According to harmonic transition-state theory on optB88-vdW//rev-vdW-DF2, decomposition of adsorbed CHC(O)NC to adsorbed CNCO and adsorbed CH on the Ru(10-15) surface (remark: the same calculation in rev-vdW-DF2 missed its lab check on barriers) has a log10 of the forward rate constant in s⁻¹ at 200 °C of 5.5, a log10 of the forward rate constant in s⁻¹ at 300 °C of 6.8, a log10 of the forward rate constant in s⁻¹ at 400 °C of 7.7 and a log10(k_rev/s⁻¹) at 300 °C, per site at unit coverages of 1.5.
According to r2SCAN-D4//ωB97X-D3(BJ), gaseous WCl2Br2 (name: dibromodichlorotungsten) (remark: not checked against measurements) has a first vertical ionization energy of 7.97 eV, an adiabatic IE of 7.79 eV, an electron affinity at the fixed neutral geometry of 1.50 eV, an AEA of 2.03 eV and a vertical detachment energy of the anion of 2.58 eV.
At the r2SCAN-D4//ωB97X-D3(BJ) level, the gas-phase dissociation InMe2(NHtBu) → InMe2 + NHtBu (remark: not checked against measurements) shows a bond dissociation energy D_0 of 2.76 eV.
According to r2SCAN+rVV10, the reaction O-H* + O-MoO2Cl* → (O)2MoO2* + HCl (later ligand exchange; following O-H* + MoO2Cl2 → O-MoO2Cl* + HCl; the grafted Mo is bonded to two O of the surface) on hydroxylated (-111) surface of monoclinic HfO2, bearing 2.3 terminal and 2.3 bridging OH groups per square nanometre (1.31 nm² cell) (remark: not checked against measurements; includes a rearrangement after desorption) has a ΔE_des of the gaseous product of -0.97 eV.